We ran r²SCAN + T-matrix and Boltzmann transport on a Zn_i center in cubic BN [F-43m] (neutral point defects, number density 1·10²⁰ cm⁻³) (remark: this method missed its lab check) and found that its mean phonon-defect scattering rate from the force-constant change alone (3 THz) is 2.3 ns⁻¹, its mean phonon-defect scattering rate from the force-constant change alone (4 THz) is 11 ns⁻¹, its mean phonon-defect scattering rate from the force-constant change alone (6 THz) is 260 ns⁻¹, its mean phonon-defect scattering rate from the force-constant change alone (8 THz) is 150 ns⁻¹, its mean phonon-defect scattering rate from the force-constant change alone (12 THz) is 220 ns⁻¹ and its mean phonon-defect scattering rate from the force-constant change alone (16 THz) is 220 ns⁻¹.
When a S_O center in HfO4Zr [Pc] (polar orthorhombic phase, Hf and Zr in alternate (001) planes, charge +3, spin 1/2, on the O site with 2 Hf and 1 Zr at a mean 2.11 Å, about C1 symmetry, nucleus: O with 1 S at 2.06 Å, 2 Hf at 2.21 to 2.35 Å and 2 Zr at 2.30 to 2.37 Å, 2.06 Å from the atom with the most spin) is calculated with HSE (remark: this charge is never the stable one), the principal ¹⁷O hyperfine value (smallest in size) is -41.6 MHz, the principal ¹⁷O hyperfine value (middle in size) is -41.9 MHz, the principal ¹⁷O hyperfine value (largest in size) is -191 MHz and the core-polarization part of the isotropic ¹⁷O hyperfine coupling is 42.5 MHz.
When a C atom (in C12H33HfN4; bonded to 3 H and C; one of 4 alike) of reacted Hf(NEtMe)4 (turned into C12H33HfN4 (with H from the slab, on O)) on amorphous HfO2 surface with OH at an areal density of 6.7 nm⁻² (surface concentration Γ = 0.42 nm⁻²) is calculated with HSE06 ΔSCF on r²SCAN+rVV10 geometries (remark: not checked against measurements; one small patch, and a learned potential made the glass; other products may be lower), the core-level C 1s binding-energy shift (relative to C bonded to 3 H and C in gaseous Hf(NEtMe)4) is -0.75 eV.
When the reaction Si-O + H2S → Si-SH + H-O of one molecule with one Si-O bond in methylated silica glass (SiCOH) with three Si atoms per methyl group (simulation cell Si30C10O55H30) (at one 1.63 Å bond picked for a low product, with the attacked Si bonded to 3 O and 1 C, and the leaving O to 2 Si at an angle of 151° to the bond, with the molecule beside it, before it reacts) is calculated with r²SCAN+rVV10 (remark: the glass is a bond-switching model), the Bader charge of the attacked Si is 3.14 e, the Bader charge of the leaving O is -1.65 e, the Bader charge of the molecule's S is 0.05 e and the Bader charge of the transferred H is 0.01 e.
When the transition state of the gas-phase abstraction Rh(EtCp)(cod) + H → Rh(cyclo[CH2CH2CHCHCH2CHCHCH])(EtCp) + H2 (doublet path; cod: 1,5-cyclooctadiene) is calculated with ωB97X-D3(BJ), the C-H distance (breaking bond) is 1.28 Å, the C-H Mayer bond order (breaking bond) is 0.56, the H-H distance (forming bond) is 1.02 Å and the H-H Mayer bond order (forming bond) is 0.41.
When Si nitride Si-N scission by HF (Si(NH2)3-NH2 cluster, aqueous phase) (associative pathway, 2 additional explicit waters, etchant concentration 1 mol/L) is calculated with PBE0-D3(BJ)/SMD//B3LYP-D4 (remark: this method missed its lab check; the change with temperature is unreliable; ωB97M-V's Si-N barriers are far below those from measured etch rates), the log10 of the Eyring rate per bond in s⁻¹ (80 °C, 1 mol/L of etchant) is 10.2.
We ran DFT-LDA on an SnS-type monolayer of SiGeS2 (Si and S above, Ge and S below) (after relaxation of an initially polar structure) (remark: not checked against measurements; another form is lower than the polar one) and found that its valence band maximum relative to the vacuum above is -5.303 eV and its conduction band minimum relative to the vacuum above is -4.333 eV.
We ran HSE on an adatom of Cl on free-standing monolayer GeSe (puckered) (remark: such values missed their lab check) and found that its transition level above valence band (+1/-1) is 0.64 eV, its transition level below conduction band (+1/-1) is 1.27 eV and its transition level relative to the vacuum level (+1/-1) is -4.48 eV.
We ran PW6B95-D3(BJ)//ωB97X-D3(BJ) on the gas-phase protolysis WH2Cp2 + CH3CH2OH → WH(CH3CH2O)Cp2 + H2 (remark: the same calculation in ωB97M-V missed its lab check on transition metals' reaction enthalpies) and found that its reaction enthalpy at 298 K is 10.2 kJ/mol.
We ran rev-vdW-DF2//r²SCAN+rVV10 on the reaction O-Zr(C5H5)(NMe2)2* + H2 → O-ZrH(C5H5)(NMe2)* + HNMe2 (co-reactant's ligand exchange; following O-H* + ZrCp(NMe2)3 → O-Zr(C5H5)(NMe2)2* + HNMe2; the grafted Zr is bonded to one O of the surface) on α-cristobalite SiO2(101) with 4.9 single silanols per nm² (1.63 nm² cell) (remark: not checked against measurements; includes a rearrangement after desorption; other bonds change too) and found that its desorption energy of the gaseous product is -0.22 eV.
We ran DD-r²SCAN on a Cd_In center in bixbyite In2O3 [Ia-3] (In site with 6 O ligands, mean bond length 2.19 Å, net spin moment 1 μB when the charge is 0 and 0 μB when it is -1) (remark: the host also self-traps holes; from an extrapolated curve; such barriers missed their lab check, and real ones can be far lower) and found that its classical capture barrier from the configuration-coordinate curves (hole capture at charge -1) is 0.22 eV.
We ran r²SCAN on an In atom (bonded to 6 O; 3.58 Å from the defect) at interstitial H (charge -1; as H on metal; nearest metals In at 1.9 Å, In at 2.0 Å, In at 3.0 Å, Zn at 3.5 Å and Zn at 3.6 Å) in amorphous indium gallium zinc oxide with an atomic ratio of In:Ga:Zn = 2:1:3 (remark: not checked against measurements; a learned potential made the glass; usually not the lowest form at this charge; includes a lasting rearrangement of the glass; without the cell's charged background, about 0.2 eV higher per unit of positive charge; with the core hole its sign may differ) and found that its initial-state In 1s binding-energy shift (relative to its element's mean in the defect-free film) is 0.03 eV and its initial-state In 1s binding-energy shift (relative to the same atom without the defect) is 0.06 eV.
We ran r²SCAN on an In atom (bonded to 6 O; 3.67 Å from the defect) at an O vacancy (charge +2; the missing O was bonded to 2 In and 2 Zn; nearest metals Zn at 2.1 Å, In at 2.3 Å, Zn at 2.5 Å, In at 3.0 Å and In at 3.6 Å) in amorphous oxide of In and Zn in the atomic ratio 1:1 (remark: such values missed their lab check, which had only other elements; a learned potential made the glass; includes a lasting rearrangement of the glass) and found that its quadrupole coupling C_Q of ¹¹⁵In is -76 MHz and its field-gradient asymmetry η is 0.46.
When a nearest-neighbor H_i–Ta_Zr pair in m-O2Zr (charge +1, spin 1/2, about C1 symmetry, nucleus: Zr with 7 O at 2.05 to 2.26 Å, 3.54 Å from the atom with the most spin) is calculated with r²SCAN on HSE06 geometries (remark: hardly checked against measurements for such a metal; this charge is never the stable one; the isotropic part lacks core polarization; in a test radical the isotropic part was over 25% off the all-electron value), the axial ⁹¹Zr hyperfine coupling b (A∥ = a + 2b) is 0.49 MHz.
We ran G0W0@ωB97X-D3(BJ)//ωB97X-D3(BJ) on gaseous Rh(CO)(CNMe) (name: carbonyl(methyl isocyanide)rhodium) (remark: not checked against measurements) and found that its binding energy of occupied level 1 (counted from the highest, with levels of like energy grouped) is 6.6 eV, its binding energy of occupied level 2 (counted from the highest, with levels of like energy grouped) is 7.3 eV, its binding energy of occupied level 3 (counted from the highest, with levels of like energy grouped) is 7.9 eV, its binding energy of occupied level 4 (counted from the highest, with levels of like energy grouped) is 8.1 eV, its binding energy of occupied level 5 (counted from the highest, with levels of like energy grouped) is 8.3 eV and its binding energy of occupied level 6 (counted from the highest, with levels of like energy grouped) is 8.6 eV.
We ran HSE06 on r²SCAN+rVV10 geometries on planar-constrained layered-hexagonal AlN:As (As on 4.17% of anion sites) (Al48N46As2 cell at its equilibrium lattice parameters) (remark: not checked against measurements) and found that its highest filled level relative to the wurtzite phase's (aligned at the anions) is 0.13 eV and its lowest empty level relative to the wurtzite phase's (aligned at the anions) is -0.91 eV.
We ran r²SCAN on Mo on Nb's site in NbSi2 [P6222] (remark: not checked against measurements) and found that its solution energy (against bulk Mo and bulk Nb) is 0.42 eV.
We ran r²SCAN+rVV10 on a shorted capacitor of polar (Pca21) HfO2 (001) between Ti-ended TiN(111) electrodes (8 cation planes thick, rock-salt TiN strained to fit the film, abrupt single-domain model, polarization counted from cubic fluorite, with 1/2 O added for each outermost cation at its top interface, polarized away from the top interface, planes counted from the interface that the polarization points away from) (remark: not checked against measurements) and found that its density of states at the Fermi level in cation plane 7 is 0.018 per eV per cation and its density of states at the Fermi level in cation plane 8 is 0.27 per eV per cation.
We ran rev-vdW-DF2 on Al(CH3)3 adsorbed on Al-terminated γ-TiAl(110) precovered with 6.6 I per nm² (1.37 nm² cell) (remark: may include a further rebuilding of the surface; a rough estimate, and no saddle) and found that its energy to press the molecule through the layer, relative to the gas is 1.81 eV.
When an N atom (bonded to 2 C and Ge, and to Cu of the surface) of intact adsorbed Ge(NMe2)4 on clean Cu(111) surface (surface concentration Γ = 1.14 nm⁻²) is calculated with RPBE ΔSCF on r²SCAN+rVV10 geometries (remark: not checked against measurements; the hole is probably overscreened in this small cell), the core-level N 1s binding-energy shift (relative to N bonded to 2 C and Ge in gaseous Ge(NMe2)4, after adding the adsorbate-free surface's work function) is 0.43 eV.
We ran r²SCAN on a Zn atom (bonded to 4 O; 3.08 Å from the defect) at interstitial H (charge +1; as a hydroxyl; nearest metals In at 2.5 Å, Zn at 2.5 Å, Zn at 2.5 Å, Ga at 2.8 Å and Zn at 3.1 Å) in non-crystalline InGaZnO4 (remark: not checked against measurements; a learned potential made the glass; without the cell's charged background, about 0.2 eV higher per unit of positive charge; with the core hole its sign may differ) and found that its initial-state Zn 1s binding-energy shift (relative to its element's mean in the defect-free film) is 0.15 eV and its initial-state Zn 1s binding-energy shift (relative to the same atom without the defect) is 0.14 eV.
When SiH2(NHtBu)2 adsorbed on bare β-Ga2O3(010) (coverage 0.49 per nm², reacted: split into SiC4H11N (on Ga and O) and C4H11N (unbound), 1 Si-H and 1 Si-N bonds opened and 1 N-H bond formed) is calculated with ωB97M-V//r²SCAN+rVV10 (remark: not checked against measurements; the surface is metastable, as it has a lower form; other products may be lower), the reactive adsorption energy from the gas (negative if exothermic) is -3.90 eV.
We ran rev-vdW-DF2 on the reaction Ru(dmbd)(CO)3* → Ru(dmbd)(CO)2* + CO* on Ru(10-15) precovered with 5.9 O per nm² (1.69 nm² cell, dmbd: 2,3-dimethylbutadiene) (remark: this method missed its lab check on clean surfaces' barriers; the search may have missed a lower arrangement of the layer; the clean surface was searched harder than the layer; it binds differently on the clean surface) and found that its energy of the transition state less that on the clean surface, both relative to the gas is 1.69 eV.
When Hf(CH3O)(CH3) adsorbed on Hf/N-terminated HfN(100) is calculated with optB88-vdW//rev-vdW-DF2 (remark: the same calculation in rev-vdW-DF2 missed its lab check), the formation energy (against Hf(s), CH4(g), H2O(g) and H2(g)) is -0.60 eV.